formula & symmetry & case & theory & remark & result \\
\hline
amorphous InGaZnO4 & - & O atom (bonded to 2 In and 2 Ga; 2.35 Å from the defect) at interstitial H (charge +1; as a hydroxyl; nearest metals Ga at 2.4 Å, Zn at 2.4 Å, Zn at 2.5 Å, Zn at 2.8 Å and Ga at 2.9 Å) & LAK on r²SCAN geometries & such values missed their lab check; a learned potential made the glass & quadrupole coupling C_Q of ¹⁷O 2.63 MHz \\
α-quartz O$_{2}$Si & P3$_{2}$21 & C at the O position neighboring P at the Si position, charge +1, spin 1, about C1 symmetry, nucleus: Si with 3 O at 1.60 to 1.61 Å and 1 C at 1.82 Å, 1.82 Å from the atom with the most spin & DD-PBE0 on HSE06 geometries & - & net spin on the atom (in its Voronoi cell) 0.016 electrons \\